Calculations on polar orthorhombic HfO2 (space group Pca2_1) with 3.12% of the cations replaced by Gd and 3.12% by Ta (zero external stress, one Hf30GdTaO64 SQS supercell, one domain, index 1 for the long axis and 3 for the polar axis, pointing along P relative to fluorite) with PBEsol (remark: not checked against measurements) yield a piezoelectric constant d33 of -2.1 pm/V, a piezoelectric constant d31 of -2.9 pm/V, a piezoelectric constant d32 of -1.8 pm/V, a piezoelectric constant d15 of -2.6 pm/V, a piezoelectric constant d24 of 7.9 pm/V and a piezoelectric constant d33,f of a clamped film (along c) of -3.62 pm/V.